Simulation summary

Task: estimate the r²SCAN result for Sc₂InS [R3m, No. 160] ([0001]–[11̄00] shear strain: +3.38%).
Answer: average nearest-neighbour interatomic distance 2.657 angstrom, minimum first-shell coordination distance d_min of In 3.053 angstrom and longest center-to-vertex distance in the In coordination polyhedron 3.180 angstrom

Task: estimate the PBEsol result for NpNi₂Ge₂ [P4/mmm, No. 123] (+1.5% [001] uniaxial strain).
Answer: net magnetization 0.01 μB per atom

Task: estimate the HISS+SOC result for MgZr₃N₄ [Pm3̄m, No. 221].
Answer: density of states within about 0.2 eV of the Fermi energy 0.129 states/eV per atom, Voigt–Reuss–Hill shear modulus 184.8 GPa, isotropic Young's modulus in the Voigt–Reuss–Hill (VRH) scheme 449.5 GPa, elastic constant C11 511.4 GPa, elastic constant C12 140.1 GPa and elastic constant C44 184.3 GPa

Q: What does r²SCAN give for WAu₇ [Fm3̄m, No. 225]?
A: The mean atomic volume is 17.3 Å^3/atom.